Computed values

Q: What does VASP (PBEsol with hybrid band edges) give for 4H-SiC, doped with 10^17.1 cm⁻³ Al, grown at 1900 °C with anion share 1?
A: The log10 of the holes per cm³ is 15.31, the acceptor level is 0.354 eV, the log10 of the compensating charge per cm³ is 13.85, the log10 of the solubility per cm³ is 19.97 and the supersaturation is -1.86 eV.

Q: What does VASP (PBEsol with hybrid band edges) give for 10^20.7 cm⁻³ Nb-doped WS₂ from growth at 1100 °C and anion share 0.7?
A: The log10 of the holes per cm³ is 20.70 and the supersaturation is 0.185 eV.

Q: What does our DFT code (r²SCAN) give for zinc-doped GaAs with a dopant concentration of 10^20.44 cm⁻³, annealed at 550 °C after growth at 1000 °C, an anion share of 0.8 and a hydrogen partial pressure of 10^−1 bar?
A: The log10 of the holes per cm³ is 20.44, the acceptor level is 0.0222 eV and the supersaturation is -0.205 eV.

Task: estimate the DFT code (r²SCAN) result for GaSe, doped with 10^16.55 cm⁻³ Mg, grown at 900 °C with anion share 1.
Answer: log10 of the holes per cm³ 16.32, log10 of the compensating charge per cm³ 14.01, log10 of the solubility per cm³ 17.03 and supersaturation -0.117 eV

Q: What does VASP (PBEsol with hybrid band edges) give for CuI with 35% CuBr, doped with 10^17.5 cm⁻³ Li, grown at 300 °C with anion share 1?
A: The log10 of the holes per cm³ is 18.79, the acceptor level is 0.181 eV and the log10 of the compensating charge per cm³ is 18.11.

Task: estimate the VASP (PBEsol) result for Si:B ([B] = 10^18.15 cm⁻³) grown at 1000 °C.
Answer: log10 of the holes per cm³ 18.12, log10 of the solubility per cm³ 19.91 and supersaturation -0.530 eV

Task: estimate the DFT code (r²SCAN) result for 10^16.7 cm⁻³ Cu-doped ZnTe from growth at 420 °C and anion share 0.9.
Answer: log10 of the holes per cm³ 17.32, acceptor level 0.0873 eV, log10 of the solubility per cm³ 19.98 and supersaturation -0.828 eV

Q: What does HSE (33% exact exchange) defect energies in mass action give for 25% CuBr-alloyed CuI:Li (N_Li = 10^18.3 cm⁻³, T_growth = 265 °C, anion share = 1)?
A: The log10 of the holes per cm³ is 20.56.